DFT results

We ran HSE06 on the (11-20) surface of CoPtNi2Si5 [P3m1] (3.7-Å-thick slab) and found that its theoretical band gap is 0.00 eV.
When a slab model of the (100) surface of KAgF5 (thickness t ≈ 13 Å (ordered-cell indices)) is calculated with LDA, the theoretical band gap is 0.00 eV.